Crystal, Symmetry, Case, Functional, Result
CuInGeSe4, I-4, "Cu vacancy, in the growth that favours it most", r2SCAN+rVV10 with HSE06 band edges, formation energy with Fermi level at valence band top (charge 0) 0.82 eV; formation energy with Fermi level at valence band top (charge -1) 0.89 eV
c-In2O3, -, pair made of a substitutional zirconium impurity at the indium site and a substitutional tin impurity at the indium site (Zr_In–Sn_In), HSE06, net spin moment (charge +2) 0 μB